Calculated properties

RPBE ΔSCF on r2SCAN+rVV10 geometries predicts that a surface Ir atom (bonded to 9 Ir, and to Co of the adsorbate; level with the adsorbate-free surface's top heavy atom; one of 2 alike) beside intact adsorbed CoCp2 on uncovered (111) face of iridium (surface coverage 0.98 nm⁻²) (remark: its lab check passed, but had no case like this; partly dissociated, with a bond stretched by over 18%; may be in another magnetic state) has an Ir 4f7/2 BE (vs. EF, one-point calibration to experiment) of 60.35 eV and an Ir 4f7/2 CLS relative to the substrate component of -0.46 eV.

RPBE gives PtAl2 [Fm-3m] (fluorite-type structure, in biaxial tension in (111), equal strains in the plane, free along its normal) an average in-plane true stress at 0.8% biaxial strain of 1.44 GPa, an average in-plane true stress at 2% biaxial strain of 3.46 GPa, an average in-plane true stress at 4% biaxial strain of 6.89 GPa and an average in-plane true stress at 6% biaxial strain of 10.1 GPa.